Calculated properties

Calculations on the point defect Si$_{C}$ (site 2 of 4) in hafnium titanium carbide (Hf$_5$Ti$_2$C$_7$) (C2/m, No. 12) (1 in 21) with r2SCAN yield a near-Fermi-level density of states (DOS, window half-width ≈ 0.4 eV) of 0.155 states/eV per atom.